First-principles data

We ran r2SCAN on Mo(Ti) in Pb₂ZrTiO₆ (lead zirconate titanate 50/50) in R3m and found that its nearest-neighbour distance dNN of Mo (neighbour: O), charge -1 is 2.07 Å and its off-centre displacement of the Mo atom at charge -1 is 0.10 Å.